Calculated properties

HSE06 on r2SCAN geometries predicts that a Ga atom (neighbours O at 1.82, 1.83 and 1.88 Å; nearest metal Ga at 3.04 Å; 1.84 Å from the defect) with the most spin in its sphere at an O vacancy (charge +1; the missing O was bonded to 1 Ga and 2 Zn; nearest metals Ga at 1.8 Å, Zn at 2.0 Å, Zn at 2.2 Å, In at 2.9 Å and Ga at 3.4 Å) in In-Ga-Zn oxide (amorphous, 5:1:3 metal atomic ratio) (remark: not checked against measurements; a learned potential made the glass; this method's Ga and In couplings were 30 to 70% too small in two measured radicals; the isotropic part lacks core polarization; this form is never the stable one in HSE06) has a Ga-69 isotropic HFCC of 904 MHz, a smallest-magnitude ⁶⁹Ga A-tensor principal value of 851 MHz, an intermediate-magnitude ⁶⁹Ga A-tensor principal component of 853 MHz and a principal value of A(⁶⁹Ga) with the largest magnitude of 1007 MHz.